Simulation summary

Formula  Case  Functional  Smallest bond length between O of the adsorbate and Mo of the surface [angstrom]  Carbon–hydrogen bond length in the adsorbate [angstrom]  Carbon–oxygen bond length in the adsorbate [angstrom]
CH3O adsorbed on I-precovered Mo(321) with 5.4 I atoms per nm²  surface cell area 1.11 nm²  rev-vdW-DF2  2.08  1.10  1.42